Compound & Space group & Functional & Result \\
\hline
triclinic C28H34CuN4O6 & P-1, No. 2 & r²SCAN+rVV10 & separation of the two highest valence bands in the VBM spin channel 0.36 eV; energy spacing ΔE between the α- and β-spin valence-band tops 0.29 eV \\
monoclinic OsSrNa2Cl8 & P2/m, No. 10 & r²SCAN+rVV10 & separation of the two highest valence bands in the VBM spin channel 0.45 eV \\